Ra3Y4O9 (R32, No. 155)
functional: r²SCAN
shear elastic modulus: 53 GPa
Young's modulus: 136 GPa

Nb6Mo3Ru (P2_1/m, No. 11)
functional: r2SCAN+rVV10
shear elastic modulus: 85 GPa
Young's modulus: 227 GPa

SnGeS3 (P2_1/c, No. 14)
functional: r2SCAN+rVV10
shear elastic modulus: 16 GPa
Young's modulus: 37 GPa

Sr2La2Cu3FeO10 (Pbam, No. 55)
functional: r2SCAN+U
shear elastic modulus: 65 GPa
Young's modulus: 170 GPa

HfTaN (P3m1, No. 156)
functional: r²SCAN
shear elastic modulus: 137 GPa
Young's modulus: 346 GPa

Sr2TeBr2 (R-3m, No. 166)
functional: r2SCAN+rVV10
shear elastic modulus: 10 GPa
Young's modulus: 25 GPa

Tb2Te3 (terbium(III) telluride) (Fddd, No. 70)
functional: r²SCAN
shear elastic modulus: 22 GPa
Young's modulus: 55 GPa

Ti2ReHg (Fm-3m, No. 225)
functional: r2SCAN+rVV10
shear elastic modulus: 54 GPa
Young's modulus: 148 GPa

Cu2ZnGeTe4 (I-4)
functional: r²SCAN
shear elastic modulus: 27 GPa
Young's modulus: 69 GPa

Tb3Sb2Te (C2/c, No. 15)
functional: r2SCAN+rVV10
shear elastic modulus: 42 GPa
Young's modulus: 104 GPa

ScZr2Ga2 (P4/mbm, No. 127)
functional: r²SCAN
shear elastic modulus: 68 GPa
Young's modulus: 168 GPa

ThO2 (thorium dioxide) (Fm-3m, No. 225)
functional: r2SCAN+rVV10
shear elastic modulus: 96 GPa
Young's modulus: 249 GPa
lab value: shear modulus 97.2 GPa (single crystal, 298 K), Young's modulus 240 GPa (ceramic, 99.5% pure, not fully dense (9.25 g/cm3))